First-principles data

SrMg5P4 in P-3m1, +1.5% shear strain between [11-20] and [0001] | HSE03 | calculated minimum direct energy gap 2.465 eV